DFT results

adatom of O on free-standing monolayer MoS2 (2H) under 2% biaxial compression by r²SCAN+rVV10 (remark: not checked against measurements) => binding energy of the free neutral atom to the sheet (positive if bound) 3.37 eV